Relaxed structures from a DFT study of these cases:
- an N dangling bond (backed by two Si) with added H near the interface of Si3N4 on the polar faces of GaN
- an N dangling bond (backed by two Si) near the interface of Si3N4 on the polar faces of GaN

They can include metastable forms and reference structures, such as a clean host or a free molecule. Learned potentials proposed many of the starting structures, and made any amorphous part.

A periodic cell (Ga75H20N146Si50, charge +1), relaxed in r2SCAN:
291
Lattice="11.4786 0 0 -0.4415 11.4701 0 -0.2932 -0.2245 23.9293" pbc="T T T"
H 7.218 10.305 0.012
N 10.13 1.231 0.451
N 0.003 6.637 0.554
N 9.163 4.403 0.689
N 1.661 0.436 0.845
N 6.965 1.964 0.8
N 0.736 3.558 0.842
N 6.095 4.977 0.813
N 2.145 8.856 0.828
N 10.513 9.635 0.779
N 4.281 11.089 0.775
N 3.802 2.704 0.851
N 3.029 5.774 0.9
N 8.278 7.35 0.92
N 5.239 8.075 0.897
N 7.395 10.398 1.002
Ga 8.71 2.499 1.26
Ga 9.207 10.97 1.321
Ga 0.369 1.678 1.37
Ga 5.663 3.161 1.43
Ga 10.922 4.87 1.428
Ga 4.734 6.266 1.442
Ga 1.75 7.038 1.38
Ga 10.103 7.844 1.357
Ga 0.815 10.177 1.383
Ga 6.51 0.268 1.451
Ga 3.354 0.893 1.465
Ga 2.551 4.071 1.481
Ga 7.826 5.555 1.472
Ga 3.896 9.338 1.493
Ga 6.976 8.611 1.557
N 0.339 1.737 3.34
N 8.778 2.502 3.272
N 10.951 4.829 3.344
N 10.087 7.845 3.312
N 9.202 10.935 3.296
N 6.517 0.192 3.4
N 3.455 0.942 3.408
N 5.635 3.252 3.381
N 2.553 4 3.416
N 7.859 5.547 3.387
N 4.793 6.315 3.398
N 1.675 7.087 3.355
N 3.893 9.362 3.409
N 0.798 10.122 3.354
N 6.986 8.608 3.459
Ga 1.664 0.446 3.996
Ga 10.073 1.233 3.995
Ga 6.997 1.99 3.969
Ga 3.884 2.728 4.038
Ga 0.784 3.505 4.006
Ga 9.194 4.264 3.99
Ga 6.086 5.024 4.027
Ga 3.005 5.804 3.998
Ga -0.072 6.599 4.021
Ga 8.334 7.333 4.022
Ga 2.107 8.863 4.022
Ga 10.514 9.645 3.977
Ga 7.44 10.422 4.009
Ga 5.214 8.084 4.063
Ga 4.33 11.153 4.059
N 7 1.982 5.934
N 9.207 4.27 5.937
N 10.52 9.644 5.933
N 1.678 0.453 5.962
N 10.084 1.22 5.955
N 3.893 2.738 5.983
N 0.8 3.506 5.957
N 6.106 5.028 5.965
N 3.013 5.8 5.955
N -0.075 6.579 5.964
N 8.334 7.34 5.959
N 5.219 8.092 5.994
N 2.121 8.872 5.968
N 7.446 10.41 5.958
N 4.335 11.155 5.999
Ga 6.553 0.203 6.602
Ga 3.438 0.959 6.623
Ga 0.37 1.727 6.626
Ga 8.756 2.488 6.589
Ga 5.667 3.239 6.596
Ga 2.568 4.018 6.605
Ga 10.971 4.784 6.594
Ga 7.877 5.549 6.567
Ga 4.778 6.296 6.603
Ga 1.703 7.082 6.595
Ga 10.094 7.875 6.602
Ga 6.997 8.621 6.58
Ga 3.887 9.367 6.613
Ga 0.8 10.146 6.62
Ga 9.208 10.908 6.61
N 8.76 2.493 8.539
N 5.67 3.232 8.546
N 10.993 4.785 8.545
N 7.88 5.56 8.503
N 4.791 6.283 8.549
N 1.718 7.083 8.534
N 10.107 7.9 8.55
N 6.998 8.623 8.523
N 6.548 0.19 8.562
N 3.447 0.959 8.576
N 0.389 1.724 8.597
N 2.579 4.013 8.562
N 3.894 9.352 8.551
N 0.816 10.143 8.588
N 9.214 10.907 8.569
Ga 9.205 4.295 9.13
Ga -0.054 6.597 9.134
Ga 8.334 7.347 9.123
Ga 5.237 8.078 9.138
Ga 10.087 1.225 9.198
Ga 6.998 1.973 9.188
Ga 3.901 2.742 9.211
Ga 0.834 3.509 9.242
Ga 6.132 5.012 9.159
Ga 3.017 5.796 9.194
Ga 2.135 8.855 9.214
Ga 7.446 10.393 9.187
Ga 4.321 11.137 9.177
Ga 1.707 0.438 9.277
Ga 10.545 9.676 9.278
N 8.35 7.365 11.04
N 10.072 1.243 11.139
N 9.207 4.335 11.053
N 6.153 4.978 11.114
N 3.019 5.798 11.143
N -0.051 6.633 11.052
N 5.256 8.041 11.076
N 4.289 11.089 11.114
N 7.008 1.954 11.158
N 3.91 2.744 11.166
N 0.843 3.523 11.245
N 2.155 8.828 11.171
N 7.44 10.389 11.157
N 1.725 0.422 11.256
N 10.56 9.739 11.31
Ga 10.969 4.864 11.646
Ga 6.488 0.15 11.714
Ga 8.786 2.564 11.709
Ga 7.885 5.611 11.727
Ga 4.811 6.248 11.701
Ga 10.098 7.895 11.721
Ga 7.01 8.584 11.698
Ga 3.941 9.278 11.737
Ga 0.362 1.703 11.849
Ga 5.681 3.206 11.76
Ga 1.685 7.047 11.798
Ga 3.495 0.953 11.864
Ga 2.629 4.042 11.898
Ga 9.138 10.998 11.864
Ga 0.934 10.1 11.988
H 3.741 1.105 13.438
H 0.228 1.496 13.386
N 6.134 -0.001 13.554
N 8.955 2.958 13.565
N 10.807 5.207 13.571
N 5.045 6.101 13.603
N 10.006 7.82 13.62
N 7 8.282 13.592
N 8.094 5.762 13.653
N 1.425 7.114 13.727
N 4.076 8.675 13.735
N 3.041 4.258 13.78
N 9.055 -0.01 13.929
N 5.632 3.118 13.87
N 1.584 9.798 13.941
H 0.008 4.543 13.984
H 6.616 3.354 14.057
Si 9.182 4.574 14.11
Si 8.414 7.411 14.145
H 4.279 9.615 14.111
Si -0.206 6.837 14.241
Si 5.513 7.617 14.192
H 0.525 2.67 14.372
Si 4.646 4.634 14.358
Si 2.405 8.329 14.465
H 9.359 10.956 14.468
Si 5.664 1.329 14.585
Si 6.998 11.164 14.618
Si 8.88 1.712 14.719
N 0.616 3.415 15.069
Si 2.22 3.932 15.235
Si 0.91 10.574 15.234
N 7.303 1.36 15.296
N 1.549 0.779 15.502
N 10.684 10.618 15.64
N 9.316 4.334 15.776
N 4.683 0.473 15.901
N 10.177 1.838 15.872
N 3.375 2.751 15.851
N 5.7 7.646 15.905
N 8.478 7.834 15.851
N 6.607 10.163 15.926
N -0.35 6.792 15.992
N 4.794 4.804 16.095
Si 10.72 3.451 16.155
N 2.826 8.054 16.161
Si -0.081 0.767 16.27
Si 3.043 1.171 16.255
N 2.069 5.33 16.305
H 9.124 5.069 16.444
Si 7.055 8.573 16.436
Si 9.804 7.52 16.888
Si 4.39 7.939 16.903
N 1.277 9.992 16.878
Si 5.289 10.866 16.913
Si 4.572 3.325 16.983
H 6.476 2.087 17.106
Si 0.619 5.805 17.086
Si 3.524 5.397 17.175
Si -0.383 10.144 17.261
N -0.088 4.198 17.523
N 4.247 9.589 17.531
Si 2.512 9.167 17.595
N 5.71 2.351 17.736
H 6.824 5.974 17.84
N 2.605 1.35 17.917
N 10.277 8.873 17.917
N -0.135 0.255 17.98
N 9.399 6.329 18.047
N 4.081 6.701 18.104
N 7.085 8.761 18.145
N 6.852 0.107 18.171
N 3.496 3.995 18.178
H 2.031 0.612 18.304
N 0.618 6.764 18.547
Si 7.94 5.858 18.803
Si 2.636 2.738 18.902
Si 7.376 10.354 18.868
N 9.928 2.276 18.983
Si 10.973 3.562 19.07
Si 5.948 1.269 19.153
Si 10.566 6.418 19.308
N 2.107 8.851 19.329
Si 10.338 0.705 19.371
N 8.978 10.659 19.48
N 8.293 4.413 19.555
Si 10.099 9.265 19.614
Si 6.498 8.126 19.698
Si 4.272 6.308 19.842
N 4.949 -0.008 19.942
N 1.141 3.046 19.875
Si 1.574 7.284 19.921
N -0.408 4.972 20.059
N 3.603 2.384 20.238
N 5.339 4.932 20.232
N 7.527 6.874 20.206
N 2.565 5.892 20.302
N 9.91 7.708 20.271
N 4.892 7.938 20.273
N 6.619 9.764 20.302
N 6.259 2.491 20.392
N 2.106 0.304 20.496
Si 7.026 4.04 20.516
N -0.049 9.851 20.591
Si 1.7 10.05 20.579
Si 1.208 4.747 20.713
Si 3.729 0.772 20.796
Si 4.783 3.403 20.787
Si 4.773 9.754 20.794
Si 1.073 1.538 21.081
H -0.43 10.659 21.109
N 10.95 0.882 21.173
Si 8.704 7.348 21.451
H 0.135 8.232 21.519
N 0.674 7.366 21.56
N 3.126 9.882 21.662
Si 7.253 10.093 21.902
N 8.336 0.284 22.149
N 7.293 4.281 22.25
N 9.537 6.003 22.349
N 8.219 8.743 22.274
N 0.79 4.847 22.391
N 5.518 10.156 22.393
H 7.537 0.804 22.532
N 4.035 0.937 22.475
Si 9.781 1.243 22.513
N 1.638 2.317 22.506
N 10.102 3.03 22.522
N 4.46 3.651 22.46
H 5.447 6.119 22.622
Si -0.19 6.244 22.675
Si 8.931 4.382 22.837
Si 5.739 4.72 23.003
Si 4.036 10.829 22.956
Si 3.394 2.401 23.062
Si 0.34 3.347 23.053
H 1.911 8.626 23.736
H 10.144 9.393 23.688
H 7.933 7.263 23.837
H 4.982 7.891 23.806

A periodic cell (Ga75H20N146Si50, charge +1), relaxed in r2SCAN:
291
Lattice="11.4786 0 0 -0.4415 11.4701 0 -0.2932 -0.2245 23.9293" pbc="T T T"
H 7.248 10.303 0.023
N 10.16 1.232 0.456
N 0.031 6.631 0.542
N 9.189 4.403 0.685
N 6.994 1.964 0.795
N 3.844 2.714 0.838
N 0.765 3.568 0.842
N 6.134 4.978 0.76
N 2.169 8.858 0.824
N 10.538 9.637 0.78
N 4.302 11.091 0.779
N 1.685 0.439 0.87
N 3.055 5.775 0.897
N 8.304 7.353 0.922
N 5.265 8.078 0.887
N 7.418 10.402 1.012
Ga 8.738 2.496 1.257
Ga 10.13 7.843 1.349
Ga 9.231 10.972 1.323
Ga 6.532 0.272 1.45
Ga 0.389 1.69 1.37
Ga 5.697 3.171 1.413
Ga 10.95 4.875 1.423
Ga 4.769 6.264 1.411
Ga 1.772 7.039 1.371
Ga 0.838 10.173 1.385
Ga 3.388 0.904 1.461
Ga 2.581 4.069 1.474
Ga 7.849 5.559 1.458
Ga 3.92 9.338 1.491
Ga 7 8.613 1.559
N 0.357 1.74 3.339
N 8.796 2.503 3.27
N 10.968 4.831 3.34
N 1.693 7.088 3.348
N 10.107 7.846 3.308
N 9.22 10.936 3.299
N 6.533 0.196 3.4
N 3.474 0.947 3.404
N 5.656 3.258 3.369
N 2.571 4.001 3.408
N 7.875 5.548 3.377
N 4.813 6.314 3.377
N 3.91 9.363 3.407
N 0.816 10.124 3.354
N 7.002 8.61 3.46
Ga 1.682 0.45 3.993
Ga 10.09 1.234 3.995
Ga 7.014 1.994 3.964
Ga 3.905 2.733 4.032
Ga 0.802 3.51 4.003
Ga 9.21 4.266 3.985
Ga 6.104 5.027 4.02
Ga 3.025 5.805 3.988
Ga -0.054 6.601 4.018
Ga 8.352 7.333 4.016
Ga 2.124 8.863 4.02
Ga 10.53 9.646 3.976
Ga 7.456 10.425 4.007
Ga 5.23 8.082 4.056
Ga 4.346 11.155 4.057
N 7.008 1.985 5.932
N 9.215 4.272 5.933
N 3.022 5.803 5.947
N 10.53 9.645 5.933
N 1.688 0.455 5.96
N 10.094 1.221 5.955
N 3.903 2.741 5.979
N 0.81 3.508 5.954
N 6.115 5.031 5.96
N -0.065 6.58 5.961
N 8.344 7.341 5.955
N 5.227 8.092 5.988
N 2.13 8.873 5.966
N 7.454 10.412 5.957
N 4.343 11.157 5.997
Ga 6.561 0.206 6.598
Ga 3.447 0.963 6.622
Ga 0.38 1.729 6.625
Ga 8.764 2.49 6.587
Ga 5.675 3.242 6.593
Ga 2.577 4.021 6.602
Ga 10.98 4.786 6.591
Ga 7.885 5.551 6.563
Ga 4.785 6.297 6.601
Ga 1.712 7.083 6.594
Ga 10.104 7.876 6.6
Ga 7.005 8.622 6.575
Ga 3.895 9.368 6.61
Ga 0.809 10.149 6.62
Ga 9.216 10.909 6.609
N 8.76 2.493 8.539
N 5.668 3.234 8.545
N 10.993 4.787 8.543
N 7.881 5.562 8.5
N 4.789 6.285 8.547
N 1.719 7.084 8.535
N 10.11 7.901 8.549
N 6.998 8.623 8.518
N 3.893 9.353 8.548
N 6.549 0.191 8.559
N 3.447 0.964 8.577
N 0.39 1.725 8.597
N 2.578 4.015 8.56
N 0.818 10.146 8.591
N 9.216 10.906 8.568
Ga 9.206 4.297 9.127
Ga -0.054 6.597 9.136
Ga 8.336 7.351 9.118
Ga 5.236 8.079 9.137
Ga 10.088 1.224 9.195
Ga 6.995 1.975 9.186
Ga 3.898 2.747 9.215
Ga 0.833 3.511 9.241
Ga 6.13 5.014 9.155
Ga 3.014 5.796 9.197
Ga 2.135 8.855 9.217
Ga 7.445 10.393 9.184
Ga 4.32 11.138 9.171
Ga 1.708 0.44 9.282
Ga 10.546 9.676 9.28
N 8.347 7.372 11.035
N 10.066 1.239 11.136
N 9.2 4.336 11.052
N 6.144 4.981 11.11
N 3.008 5.795 11.15
N -0.058 6.63 11.057
N 5.248 8.041 11.075
N 4.278 11.089 11.108
N 6.995 1.955 11.156
N 3.898 2.752 11.176
N 0.83 3.524 11.242
N 2.147 8.826 11.176
N 7.432 10.389 11.153
N 1.72 0.425 11.267
N 10.556 9.738 11.315
Ga 6.478 0.148 11.707
Ga 8.776 2.56 11.697
Ga 10.96 4.863 11.652
Ga 7.875 5.618 11.712
Ga 4.801 6.247 11.699
Ga 10.093 7.894 11.727
Ga 7.001 8.583 11.697
Ga 3.934 9.278 11.741
Ga 5.673 3.213 11.767
Ga 1.675 7.047 11.808
Ga 3.493 0.956 11.862
Ga 0.352 1.707 11.855
Ga 2.605 4.044 11.912
Ga 9.129 10.996 11.864
Ga 0.929 10.099 11.996
H 3.781 1.116 13.444
H 0.215 1.523 13.394
N 6.103 -0.023 13.54
N 8.941 2.944 13.55
N 10.791 5.193 13.586
N 8.079 5.77 13.633
N 5.011 6.092 13.603
N 9.999 7.81 13.627
N 6.984 8.275 13.59
N 1.408 7.107 13.739
N 4.061 8.669 13.74
N 2.962 4.265 13.815
N 9.029 -0.018 13.926
N 5.582 3.124 13.872
N 1.57 9.797 13.949
H -0.022 4.525 14.005
H 6.558 3.365 14.085
Si 9.148 4.564 14.085
Si 8.401 7.413 14.147
H 4.266 9.609 14.116
Si 5.498 7.606 14.193
Si -0.219 6.825 14.264
Si 4.582 4.636 14.366
H 0.446 2.66 14.459
Si 2.389 8.324 14.471
H 9.329 10.953 14.473
Si 5.607 1.312 14.561
Si 6.965 11.158 14.607
Si 8.837 1.703 14.707
N 0.545 3.399 15.161
Si 0.894 10.582 15.239
N 7.256 1.356 15.268
Si 2.158 3.911 15.286
N 1.524 0.79 15.501
N 10.67 10.626 15.658
N 9.2 4.319 15.752
N 4.655 0.46 15.898
N 10.1 1.824 15.899
N 3.348 2.746 15.859
N 5.698 7.635 15.905
N 8.47 7.851 15.854
N 6.586 10.16 15.918
N -0.382 6.785 16.017
N 4.722 4.822 16.093
Si 10.603 3.447 16.191
N 2.812 8.023 16.165
Si -0.111 0.786 16.275
Si 3.021 1.164 16.268
H 9.021 5.099 16.369
N 1.959 5.259 16.408
Si 7.041 8.579 16.441
Si 9.803 7.574 16.896
Si 4.383 7.914 16.901
N 1.287 10.007 16.879
Si 5.279 10.863 16.911
Si 4.552 3.336 16.986
H 6.46 2.082 17.086
Si 3.458 5.389 17.21
Si 0.488 5.737 17.156
Si -0.367 10.179 17.281
N 4.239 9.572 17.509
N 11.076 4.213 17.617
Si 2.507 9.158 17.599
N 5.697 2.345 17.718
N 2.58 1.346 17.921
H 6.813 6.034 17.85
N 10.31 8.898 17.938
N -0.141 0.288 17.987
N 9.397 6.434 18.095
N 4.071 6.693 18.106
N 6.844 0.098 18.163
N 3.503 3.992 18.197
N 7.086 8.762 18.151
H 1.924 0.658 18.268
N 0.607 6.736 18.6
Si 7.931 5.977 18.807
Si 2.682 2.72 18.942
Si 7.382 10.359 18.878
Si 10.063 3.824 19.066
Si 5.936 1.262 19.15
N 9.758 2.218 19.221
N 2.109 8.841 19.331
Si 10.345 0.708 19.395
N 8.378 4.435 19.365
Si 10.562 6.506 19.375
N 8.987 10.663 19.499
Si 10.112 9.302 19.636
Si 6.511 8.129 19.717
Si 4.295 6.27 19.831
Si 1.613 7.263 19.95
N 4.988 -0.083 19.953
N 1.341 3.028 19.997
N 3.844 2.282 20.099
N 10.965 4.976 20.066
N 5.439 4.895 20.165
N 2.577 5.858 20.276
N 7.511 6.871 20.252
N 9.905 7.772 20.323
N 4.904 7.919 20.272
N 6.651 9.753 20.32
N 6.409 2.457 20.37
Si 7.15 3.999 20.44
N 2.148 0.317 20.504
Si 1.155 4.65 20.625
N -0.024 9.879 20.6
Si 1.72 10.062 20.581
Si 4.91 3.361 20.749
Si 3.786 0.73 20.789
Si 4.791 9.73 20.806
Si 1.129 1.586 21.067
H -0.394 10.689 21.125
N 11.001 0.891 21.18
Si 8.697 7.37 21.48
H 0.171 8.235 21.528
N 0.705 7.367 21.564
N 3.139 9.868 21.674
Si 7.267 10.09 21.923
N 8.367 0.272 22.168
N 7.372 4.281 22.178
N 0.787 4.825 22.331
N 9.559 6.01 22.349
N 8.212 8.74 22.332
N 4.519 3.63 22.408
N 5.533 10.136 22.408
H 7.566 0.814 22.516
N 4.081 0.932 22.468
Si 9.811 1.241 22.513
N 10.136 3.022 22.528
N 1.682 2.288 22.552
H 5.509 6.111 22.56
Si -0.156 6.232 22.654
Si 8.977 4.38 22.838
Si 5.796 4.713 22.939
Si 3.436 2.399 23.047
Si 0.387 3.344 23.05
Si 4.055 10.821 22.959
H 1.934 8.63 23.732
H 10.167 9.396 23.688
H 7.952 7.288 23.842
H 5.015 7.912 23.796

A periodic cell (Ga75H20N146Si50, charge -1), relaxed in HSE06:
291
Lattice="11.4786 0 0 -0.4415 11.4701 0 -0.2932 -0.2245 23.9293" pbc="T T T"
H 7.251 10.307 0.024
N 10.159 1.236 0.46
N 0.029 6.632 0.541
N 9.185 4.408 0.687
N 6.995 1.969 0.83
N 3.842 2.716 0.837
N 0.765 3.57 0.838
N 6.132 4.984 0.761
N 2.165 8.859 0.836
N 10.536 9.639 0.792
N 4.305 11.09 0.773
N 1.686 0.435 0.876
N 3.056 5.779 0.895
N 8.305 7.36 0.928
N 5.265 8.081 0.899
N 7.418 10.404 1.013
Ga 8.747 2.5 1.245
Ga 10.135 7.84 1.344
Ga 9.23 10.979 1.317
Ga 6.528 0.271 1.444
Ga 3.38 0.905 1.447
Ga 0.399 1.686 1.357
Ga 5.69 3.178 1.404
Ga 10.952 4.878 1.409
Ga 4.757 6.262 1.412
Ga 1.777 7.031 1.361
Ga 0.838 10.183 1.391
Ga 2.581 4.081 1.461
Ga 7.847 5.562 1.451
Ga 3.916 9.342 1.488
Ga 7.001 8.617 1.558
N 0.354 1.744 3.342
N 8.798 2.507 3.274
N 10.967 4.834 3.337
N 10.105 7.847 3.312
N 9.219 10.938 3.303
N 6.532 0.194 3.403
N 3.477 0.948 3.405
N 5.652 3.264 3.371
N 2.569 4 3.409
N 7.875 5.551 3.377
N 4.817 6.318 3.387
N 1.69 7.091 3.354
N 3.909 9.365 3.411
N 0.813 10.121 3.368
N 7.002 8.613 3.465
Ga 7.013 1.997 3.949
Ga 1.682 0.453 3.978
Ga 10.091 1.238 3.991
Ga 3.901 2.735 4.026
Ga 0.801 3.511 3.995
Ga 9.211 4.269 3.978
Ga 6.103 5.03 4.018
Ga 3.024 5.806 3.973
Ga -0.054 6.601 4.014
Ga 8.351 7.334 4.014
Ga 2.121 8.861 4.02
Ga 10.528 9.646 3.975
Ga 7.455 10.428 4.006
Ga 5.229 8.084 4.055
Ga 4.344 11.158 4.054
N 7.006 1.986 5.928
N 9.214 4.274 5.932
N 3.021 5.804 5.944
N 10.526 9.645 5.937
N 1.687 0.456 5.957
N 10.091 1.222 5.957
N 3.901 2.741 5.978
N 0.808 3.51 5.953
N 6.115 5.032 5.961
N -0.068 6.581 5.962
N 8.342 7.343 5.958
N 5.226 8.094 5.991
N 2.13 8.873 5.97
N 7.453 10.412 5.96
N 4.342 11.157 5.999
Ga 6.559 0.208 6.597
Ga 3.445 0.963 6.619
Ga 0.379 1.73 6.62
Ga 8.761 2.491 6.583
Ga 5.673 3.242 6.589
Ga 2.576 4.023 6.597
Ga 10.978 4.787 6.589
Ga 7.883 5.551 6.563
Ga 4.782 6.297 6.597
Ga 1.712 7.082 6.591
Ga 10.102 7.876 6.601
Ga 7.003 8.623 6.577
Ga 3.894 9.369 6.611
Ga 0.807 10.15 6.616
Ga 9.214 10.91 6.61
N 8.757 2.494 8.536
N 5.666 3.234 8.541
N 10.991 4.787 8.541
N 7.878 5.562 8.5
N 4.787 6.285 8.545
N 1.716 7.084 8.533
N 6.995 8.625 8.521
N 3.891 9.353 8.55
N 6.547 0.192 8.559
N 3.445 0.963 8.574
N 0.387 1.726 8.592
N 2.576 4.016 8.556
N 10.107 7.901 8.551
N 0.813 10.143 8.587
N 9.212 10.905 8.571
Ga 9.204 4.298 9.129
Ga -0.055 6.596 9.14
Ga 8.333 7.35 9.122
Ga 5.232 8.078 9.141
Ga 10.084 1.225 9.194
Ga 6.991 1.977 9.189
Ga 3.896 2.747 9.216
Ga 0.833 3.511 9.24
Ga 6.127 5.013 9.159
Ga 3.012 5.796 9.201
Ga 2.132 8.855 9.22
Ga 7.441 10.395 9.192
Ga 4.318 11.137 9.178
Ga 1.704 0.438 9.277
Ga 10.544 9.676 9.287
N 8.342 7.37 11.034
N 10.06 1.238 11.132
N 9.199 4.336 11.05
N 6.141 4.977 11.109
N 3.005 5.798 11.145
N -0.061 6.628 11.057
N 5.244 8.039 11.075
N 4.279 11.085 11.112
N 1.712 0.418 11.249
N 6.991 1.958 11.153
N 3.895 2.751 11.168
N 0.829 3.524 11.233
N 2.144 8.827 11.174
N 7.426 10.39 11.161
N 10.55 9.737 11.316
Ga 6.473 0.155 11.723
Ga 8.772 2.561 11.699
Ga 10.96 4.861 11.661
Ga 7.873 5.616 11.722
Ga 4.797 6.243 11.711
Ga 10.089 7.89 11.734
Ga 6.997 8.579 11.705
Ga 0.352 1.705 11.844
Ga 5.664 3.21 11.781
Ga 1.672 7.047 11.818
Ga 3.929 9.274 11.751
Ga 3.482 0.954 11.861
Ga 2.605 4.047 11.928
Ga 9.124 10.998 11.876
Ga 0.929 10.098 12.01
H 3.696 1.095 13.437
H 0.219 1.509 13.385
N 8.944 2.946 13.545
N 6.106 0.019 13.556
N 10.799 5.188 13.589
N 8.088 5.762 13.633
N 5.016 6.085 13.604
N 9.991 7.803 13.625
N 6.98 8.261 13.588
N 1.394 7.127 13.735
N 4.059 8.667 13.736
N 2.95 4.27 13.801
N 9.029 -0.009 13.932
N 5.578 3.122 13.874
N 1.572 9.809 13.947
H -0.018 4.524 14.023
H 6.548 3.378 14.089
Si 9.159 4.562 14.088
H 4.264 9.598 14.127
Si 8.398 7.405 14.153
Si 5.495 7.595 14.197
Si -0.223 6.827 14.269
Si 4.551 4.635 14.367
H 0.459 2.647 14.48
Si 2.381 8.33 14.48
H 9.328 10.971 14.486
Si 5.623 1.339 14.608
Si 6.965 11.181 14.624
Si 8.852 1.717 14.718
N 0.556 3.4 15.16
Si 0.903 10.592 15.246
N 7.274 1.372 15.288
Si 2.176 3.908 15.279
N 1.533 0.796 15.506
N 9.206 4.305 15.747
N 10.681 10.636 15.651
N 3.376 2.74 15.846
N 4.665 0.468 15.908
N 10.126 1.828 15.884
N 5.694 7.644 15.903
N 8.465 7.852 15.851
N 6.586 10.168 15.918
N -0.393 6.781 16.009
N 4.704 4.828 16.093
Si 10.619 3.45 16.199
N 2.81 8.033 16.161
Si -0.095 0.789 16.285
Si 3.024 1.18 16.286
H 9.027 5.076 16.376
N 1.953 5.259 16.397
Si 7.038 8.586 16.44
Si 9.801 7.572 16.898
Si 4.377 7.924 16.899
N 1.286 10.005 16.874
Si 5.277 10.862 16.925
Si 4.536 3.338 16.992
H 6.455 2.091 17.101
Si 3.441 5.391 17.207
Si 0.487 5.738 17.157
Si -0.369 10.182 17.28
N 4.241 9.573 17.513
N 11.079 4.23 17.614
Si 2.509 9.157 17.594
N 5.692 2.359 17.726
N 2.578 1.36 17.927
H 6.803 6.058 17.867
N 10.298 8.904 17.924
N -0.14 0.283 17.983
N 9.389 6.43 18.085
N 4.064 6.697 18.099
N 7.082 8.774 18.148
N 6.834 0.105 18.167
N 3.495 4.001 18.204
H 1.978 0.643 18.308
N 0.6 6.753 18.578
Si 7.929 5.991 18.817
Si 7.384 10.372 18.876
Si 2.675 2.728 18.951
N 9.738 2.223 19.143
Si 10.054 3.816 19.07
Si 5.928 1.279 19.153
N 2.115 8.846 19.327
Si 10.333 0.741 19.384
N 8.366 4.452 19.376
Si 10.563 6.494 19.366
N 8.989 10.671 19.49
Si 10.114 9.301 19.628
Si 6.505 8.135 19.712
Si 4.277 6.279 19.825
Si 1.597 7.265 19.929
N 4.989 -0.069 19.958
N 1.333 3.031 19.999
N 3.837 2.287 20.11
N 10.936 4.976 20.073
N 5.426 4.907 20.187
N 2.565 5.869 20.267
N 7.497 6.879 20.256
N 9.905 7.77 20.308
N 4.897 7.933 20.261
N 6.647 9.76 20.314
N 6.401 2.474 20.378
Si 7.133 4.023 20.439
N 2.146 0.322 20.507
Si 1.116 4.655 20.607
N -0.019 9.885 20.579
Si 1.719 10.066 20.568
Si 3.78 0.732 20.794
Si 4.904 3.365 20.755
Si 4.79 9.743 20.795
Si 1.121 1.591 21.064
H -0.38 10.716 21.074
N 11.007 0.891 21.192
Si 8.699 7.38 21.46
H 0.152 8.226 21.499
N 0.7 7.368 21.555
N 3.145 9.884 21.665
Si 7.273 10.093 21.911
N 8.375 0.271 22.17
N 7.366 4.292 22.185
N 0.779 4.83 22.327
N 8.211 8.745 22.329
N 4.52 3.63 22.417
N 9.544 6.029 22.365
N 5.537 10.142 22.402
H 7.568 0.827 22.464
N 4.077 0.937 22.475
Si 9.824 1.247 22.489
N 10.127 3.03 22.54
N 1.68 2.297 22.551
H 5.495 6.118 22.571
Si -0.168 6.233 22.629
Si 8.976 4.393 22.833
Si 5.791 4.716 22.932
Si 4.057 10.825 22.945
Si 3.427 2.404 23.04
Si 0.382 3.351 23.04
H 1.925 8.636 23.745
H 10.17 9.4 23.702
H 7.965 7.295 23.847
H 5.014 7.912 23.811
